Within DFT (r2SCAN), an O atom (bonded to 1 In, 1 Ga and 1 Zn; 3.54 Å from the defect) at interstitial H (charge -1; as H on metal; nearest metals Zn at 1.6 Å, In at 1.8 Å, Zn at 3.0 Å, Ga at 3.2 Å and In at 3.3 Å) in amorphous InGaZnO4 (cooled at 270 K/ps) (remark: such values missed their lab check; a learned potential made the glass; usually not the lowest form at this charge; includes a lasting rearrangement of the glass) is found to have a ¹⁷O quadrupole coupling constant (C_Q) of 4.25 MHz and a quadrupole asymmetry parameter η of 0.38.